Computed values

At the DFT (LDA) level, KFeCl₃ (No. 62) shows a magnetic moment of 0.80 μB/atom.
According to DFT-PBEsol, NbTiSi₄ (No. 38) (on the lattice of HfTiSi4) has a mean nearest-neighbour distance of 2.534 Å and a mean Nb-site bond distance (CN = 10) of 2.739 Å.
According to DFT (LDA), Sc₃In₂AlN₆ (No. 12) (-1.5% biaxial strain in the (001) plane) has an average electron effective mass of 0.55 m_0.
At the MACE-MPA-0+D3(BJ) (machine-learned potential) level, HfSnO₄ (No. 65) shows a volume per atom of 12.5 A^3/atom.
At the MACE-MPA-0 (machine-learned potential) level, CoFe (No. 164) (-1.5% biaxial strain in the (10-10) plane, other dimensions held) shows an elastic strain energy of 4.987 meV atom⁻¹ and an average in-plane normal stress (+ tensile, − compressive) of -4.589 GPa.
At the PW91 level, Y₃InN₄ (No. 12) (C2/m order with 42% unlike pairs) shows a theoretical bandgap energy of 1.05 eV.
According to GLLB-SC, SrC₂N₂S₂ (No. 15) (remark: doubtful) has an average electron effective mass of 1.98 m_0.
According to DFT-PBEsol, ordered In₀.₆Al₀.₄P₀.₆As₀.₄ (No. 44) has a volume per atom of 24.3 A^3/atom.
According to DFT-PBEsol, cubic KTO (remark: doubtful) has a direction-averaged hole mass mh (harmonic mean) of 1.426 m_0.
According to DFT-PBEsol, Fe₂CoMn (No. 123) (remark: doubtful) has a density of states at the Fermi level of 0.976 states/eV per atom and a spin polarization near the Fermi level of 25.58 %.
At the DFT (LDA) level, BaAl₄ (No. 139) shows a lattice parameter a of 4.477 Å, a lattice parameter c of 11.18 Å, a density of 3.635 g/cc, a mean nearest-neighbour distance of 2.815 Å, a minimum first-shell coordination distance d_min of Ba of 3.431 Å and a maximum distance from Ba to its first-shell neighbors of 3.581 Å. Measurements on it find a = 4.54, c = 11.16 Å (body-centred tetragonal) and a density of 3.54 g/cm³ (X-ray density).
At the BLYP level, Pb2TeS (P-4m2) shows a lowest ω_opt(Γ) (< 0 if imaginary) of 26.49 cm^-1.
At the PET-OMat-S (machine-learned potential) level, Zr2PtNi (P4/mmm) shows a volume per atom of 17.7 A^3/atom.
According to r2SCAN+D4, MgZn₆O₇ (No. 44) has an average electron effective mass of 0.21 m_0.
According to DFT-PBEsol, rutile titanium dioxide (No. 136) (remark: doubtful) has a low-frequency dielectric constant of 440.3. In experiments on it, the static permittivity is 114 (rutile).
According to DFT-PBEsol, ordered Si₂.₅Ge₀.₅N₄ (No. 6) (-1.5% uniaxial strain along [100]) has a direction-averaged hole mass mh (harmonic mean) of 1.062 m_0, an elastic strain energy of 2.128 meV atom⁻¹ and a uniaxial stress σ (positive in tension) of -4.090 GPa.